## amorphous SiO2 with 4.1 OH per nm², bis(cyclopentadienyl)cobalt adsorbed on a full inhibitor layer of bis(dimethylamino)dimethylsilane (bound by SiMe2(NMe2)2 + H* → SiC4H12N* + C2H7N; 2.1 per nm²), 1.45 nm² cell, gas at 10 Pa
transition-state theory on rev-vdW-DF2//r²SCAN+rVV10 results
remark: not checked against measurements; one patch of a glass that a learned potential made; the slab has a lower form; with estimated vibrations
base-10 logarithm of the equilibrium fractional coverage of the intact adsorbate at 250 °C, without reactions: -6.4

## model native oxide of Mo: a-MoO3, 4.1 OH nm⁻², MoCl5 adsorbed on a full inhibitor layer of aniline (bound by aniline + OH* → C6H6N* + H2O; 2.7 per nm²), less one molecule per cell,, lateral cell area 1.46 nm², under 10 Pa of gas
transition-state theory on optB88-vdW//r²SCAN+rVV10 results
remark: not checked against measurements; one patch of a glass that a learned potential made; with estimated vibrations
base-10 logarithm of the equilibrium fractional coverage of the intact adsorbate at 400 °C, without reactions: -0.4

## a-HfO2 with a surface OH coverage of 6.7 per nm², PH3 adsorbed, lateral cell area 1.19 nm², under 10 Pa of gas
transition-state theory on rev-vdW-DF2//r²SCAN+rVV10 results
remark: not checked against measurements; one patch of a glass that a learned potential made
base-10 logarithm of the equilibrium fractional coverage of the intact adsorbate at 250 °C, without reactions: -6.6

## (0001) surface of wurtzite CoO bearing 5.7 bridging OH groups per square nanometre, representing cobalt native oxide, aniline adsorbed, lateral cell area 1.40 nm², under 10 Pa of gas
transition-state theory on optB88-vdW//r²SCAN+rVV10 results
remark: not checked against measurements; includes a rearrangement of the surface; this method nearly closes the oxide's gap
base-10 logarithm of the equilibrium fractional coverage of the intact adsorbate at 250 °C, without reactions: -0.1

## bare W(110), tricarbonyl(cycloheptatriene)molybdenum adsorbed on a full inhibitor layer of acetylacetone (enol) (bound by Hacac → C5H7O2* + ½ H2; 2.7 per nm²), less one molecule per cell,, 1.48 nm² cell, gas at 10 Pa
transition-state theory on rev-vdW-DF2//r²SCAN+rVV10 results
remark: not checked against measurements; with estimated vibrations
base-10 logarithm of the equilibrium fractional coverage of the intact adsorbate at 250 °C, without reactions: 0.0

## a-Al2O3 with a surface OH coverage of 7.2 per nm², bis(ethylbenzene)molybdenum adsorbed on a full inhibitor layer of acetic acid (bound by AcOH + OH* → C2H3O2* + H2O; 5.4 per nm²), less one molecule per cell,, lateral cell area 1.11 nm², under 10 Pa of gas
transition-state theory on r²SCAN+rVV10 results
remark: not checked against measurements; one patch of a glass that a learned potential made; the reference layer relaxed to a lower form; the slab has a lower form; with estimated vibrations
base-10 logarithm of the equilibrium fractional coverage of the intact adsorbate at 250 °C, without reactions: -9.1

## bare Mo(110) slab, HfCl4 adsorbed on a full inhibitor layer of bis(dimethylamino)dimethylsilane (bound by SiMe2(NMe2)2 → SiC6H17N2* + ½ H2; 2.0 per nm²), lateral cell area 1.54 nm², under 10 Pa of gas
transition-state theory on optB88-vdW//r²SCAN+rVV10 results
remark: not checked against measurements; it binds more strongly between the inhibitors; rates may be too high at low temperature; with estimated vibrations
base-10 logarithm of the equilibrium fractional coverage of the intact adsorbate at 250 °C, without reactions: -7.3

## AlN(0001) with 75% of the surface Al atoms bearing NH2 and 25% bearing NH3, pyridine adsorbed, lateral cell area 1.00 nm², under 10 Pa of gas
transition-state theory on ωB97M-V//r²SCAN+rVV10 results
remark: not checked against measurements; the polar slab has an unscreened field
base-10 logarithm of the equilibrium fractional coverage of the intact adsorbate at 250 °C, without reactions: -6.7

## amorphous Si3N4 with 4.3 NH2 and 4.3 NH per nm², tetrakis(dimethylamido)hafnium adsorbed on a full inhibitor layer of dichlorodimethylsilane (bound by SiMe2Cl2 + H* → SiC2H6Cl* + HCl; 2.6 per nm²), less one molecule per cell,, 1.16 nm² cell, gas at 10 Pa
transition-state theory on r²SCAN+rVV10 results
remark: not checked against measurements; one patch of a glass that a learned potential made; the slab has a lower form; with estimated vibrations
base-10 logarithm of the equilibrium fractional coverage of the intact adsorbate at 250 °C, without reactions: -7.5

## bare Ru(0001), tricarbonyl(2,3-dimethylbutadiene)ruthenium adsorbed on a full inhibitor layer of bis(dimethylamino)dimethylsilane (bound by SiMe2(NMe2)2 → SiC6H17N2* + ½ H2; 1.9 per nm²), less one molecule per cell,, 1.57 nm² cell, gas at 10 Pa
transition-state theory on rev-vdW-DF2//r²SCAN+rVV10 results
remark: not checked against measurements; with estimated vibrations
base-10 logarithm of the equilibrium fractional coverage of the intact adsorbate at 250 °C, without reactions: 0.0

## clean TiN(100), 1,3-dimethylimidazol-2-ylidene adsorbed, lateral cell area 1.16 nm², under 10 Pa of gas
transition-state theory on rev-vdW-DF2//r²SCAN+rVV10 results
remark: not checked against measurements
base-10 logarithm of the equilibrium fractional coverage of the intact adsorbate at 250 °C, without reactions: -0.9

## a-TiO2 with a surface OH coverage of 4.1 per nm², tricarbonyl(trimethylenemethane)ruthenium adsorbed on a full inhibitor layer of butylphosphonic acid (bound by BuPO3H2 + OH* → PC4H10O3* + H2O; 3.4 per nm²), lateral cell area 1.46 nm², under 10 Pa of gas
transition-state theory on optB88-vdW//r²SCAN+rVV10 results
remark: not checked against measurements; one patch of a glass that a learned potential made; with estimated vibrations
base-10 logarithm of the equilibrium fractional coverage of the intact adsorbate at 250 °C, without reactions: -5.3

## bare Cu(111) slab, methoxo(methyl)bis(methylcyclopentadienyl)hafnium adsorbed on a full inhibitor layer of butylphosphonic acid (bound by BuPO3H2 → PC4H10O3* + ½ H2; 5.4 per nm²), less one molecule per cell,, lateral cell area 1.48 nm², under 10 Pa of gas
transition-state theory on r²SCAN+rVV10 results
remark: not checked against measurements; the reference layer relaxed to a lower form; with estimated vibrations
base-10 logarithm of the equilibrium fractional coverage of the intact adsorbate at 250 °C, without reactions: -9.9

## amorphous WO3 with 4.1 OH per nm² (a model of tungsten's native oxide), tetrakis(ethylmethylamido)hafnium adsorbed, 1.46 nm² cell, gas at 10 Pa
transition-state theory on optB88-vdW//r²SCAN+rVV10 results
remark: not checked against measurements; one patch of a glass that a learned potential made
base-10 logarithm of the equilibrium fractional coverage of the intact adsorbate at 250 °C, without reactions: -0.2

## Si(100)-(2×1), with one H on each dimer atom, SiCl4 adsorbed, 1.18 nm² cell, gas at 10 Pa
transition-state theory on ωB97M-V//r²SCAN+rVV10 results
remark: not checked against measurements
base-10 logarithm of the equilibrium fractional coverage of the intact adsorbate at 250 °C, without reactions: -8.6

## Cu2O(100) with 5.6 bridging OH/nm² (model of native copper oxide), trimethylaluminium adsorbed, lateral cell area 1.43 nm², under 10 Pa of gas
transition-state theory on optB88-vdW//r²SCAN+rVV10 results
remark: not checked against measurements
base-10 logarithm of the equilibrium fractional coverage of the intact adsorbate at 250 °C, without reactions: -1.8